DFT results

Within r2SCAN+rVV10, Mg_4 cluster on the clean GaAs(110) surface (most stable flat-lying geometry) (remark: the flat form isn't level) is found to have a r_min(Mg-Mg) within the cluster of 2.93 Å, a shortest bond length to surface As of 2.61 Å, an overall charge state of the cluster from Bader charge analysis of 4.34 e, a μ_spin(cluster), Hirshfeld of 0.0 μ_B and a cluster adhesion energy referenced to the unrelaxed gas-phase cluster in its supported shape (positive means bound) of 5.76 eV.
Within r2SCAN+rVV10, Mg_5 on clean Si(100)-p(2×2) with buckled dimers (most stable flat-lying geometry) is found to have a r_min(Mg-Mg) within the cluster of 3.03 Å, a shortest bond length to surface Si of 2.61 Å, a μ_spin(cluster), Hirshfeld of 0.1 μ_B and a cluster adhesion energy referenced to the unrelaxed gas-phase cluster in its supported shape (positive means bound) of 9.83 eV.